Computed values

* Ca₂TaPt₃Si₄ (space group C222), substitutional gold on the platinum site (AuPt) (4-fold site), 1 in every 9 substituted: MACE-MPA-0 (machine-learned potential) substitution energy 1.23 eV
* Ag4Cl3Br (space group I-42m), S substituting for Cl (site 2 of 2), 1 in 12: r²SCAN+D3(BJ)-ATM (remark: doubtful: it includes the strain energy of another functional's geometry) substitution energy 1.54 eV
* TaV₂Si₆ (space group C222), substitutional tungsten on the tantalum site (W_Ta), 1 in every 4 substituted: r2SCAN substitution energy 0.37 eV
* orthorhombic CaZrO₃, substitutional tantalum on the calcium site (TaCa), 1 in every 8 substituted: r²SCAN+rVV10 substitution energy 5.95 eV
* tetragonal Pt₃Al (space group P4/mbm), substitutional sodium on the aluminum site (NaAl), 1 in every 8 substituted: r²SCAN+SOC (remark: doubtful: it includes the strain energy of another functional's geometry) substitution energy 2.70 eV
* Zr4GaGe7 (space group C2), Pb substituting for Ga, 1 in 4: MACE-MPA-0 (machine-learned potential) substitution energy 1.24 eV
* Ti₂C (space group I4₁/amd), substitutional sodium on the titanium site (NaTi), 1 in every 16 substituted: SevenNet-0 (machine-learned potential) substitution energy 3.36 eV
* TaW₃S₆Se₂ (space group Pmm2), substitutional bromine on the selenium site (BrSe), 1 in every 4 substituted: r²SCAN+rVV10 (remark: doubtful: it includes the strain energy of another functional's geometry) substitution energy -0.29 eV
* MgCd5S2Se4 (space group R3), As substituting for Se (next to 3 Cd and 1 Mg), 1 in 8: HSE06 substitution energy 2.54 eV
* A15 Mo3Pt (space group Pm-3n), As substituting for Pt, 1 in 8: r²SCAN+SOC substitution energy 0.04 eV
* In₂GaAsSb₂ (space group I-4m2), substitutional lead on the indium site (PbIn), 1 in every 10 substituted: r2SCAN (remark: doubtful) substitution energy 0.98 eV
* antiperovskite Rb3AuO (space group Pm-3m), Zn substituting for Au, 1 in 7: r2SCAN substitution energy 1.71 eV
* Zn₂SiO₄-II, substitutional chromium on the silicon site (CrSi), 1 in every 4 substituted: r2SCAN (remark: doubtful) substitution energy 3.35 eV
* Pt₃Ag₂ (space group P1), substitutional lead on the silver site (PbAg) (site 3 of 4), 1 in every 12 substituted: PBEsol substitution energy -0.21 eV
* Mg₆IrBi₂ (space group P31m), substitutional cobalt on the iridium site (CoIr), 1 in every 6 substituted: PBEsol substitution energy 1.36 eV
* Ti6PdAu (space group Pm-3), Li substituting for Pd, 1 in 4: r2SCAN substitution energy 2.83 eV
* Au3Ag7In2 (space group P2/m), Cd substituting for In, 1 in 4: SevenNet-0 (machine-learned potential) substitution energy 0.14 eV
* MgCdHg6S8 (space group P-42m), Te substituting for S (next to 1 Cd and 3 Hg), 1 in 16: PBEsol substitution energy 0.44 eV
* V₂GaC (space group P6₃/mmc), substitutional niobium on the gallium site (Nb_Ga), 1 in every 8 substituted: LDA (remark: doubtful: it includes the strain energy of another functional's geometry) substitution energy 1.02 eV
* Cs4HClBr2 (space group P2/m), Te substituting for Br (site 2 of 2), 1 in 8: PET-OMat-S+D3(BJ) (machine-learned potential) substitution energy 2.92 eV
* MgYAl₄ (space group P-3m1), substitutional tin on the magnesium site (SnMg), 1 in every 6 substituted: r2SCAN substitution energy 0.59 eV
* wurtzite InBi, substitutional tellurium on the bismuth site (TeBi), 1 in every 18 substituted: PBEsol substitution energy -0.30 eV
* Sr₂MgTeO₆ (space group C2/m), substitutional selenium on the oxygen site (SeO) (5-fold site), 1 in every 24 substituted: HSE06 substitution energy 5.12 eV
* Mg5PtZn4 (space group P4/mmm), Al substituting for Mg (next to 6 Mg and 8 Zn), 1 in 20: PET-OMat-S (machine-learned potential) substitution energy 0.13 eV